Calculated properties

The (110) surface of anatase TiO2 [I41/amd] (4.0 Å film) was studied in PET-OMat-S+D3(BJ) (machine-learned potential), where its surface energy equals 1.74 J/m². Experiment gives TiO2 (anatase, I41/amd) a mean surface energy of 0.74 J/m² (anhydrous surface).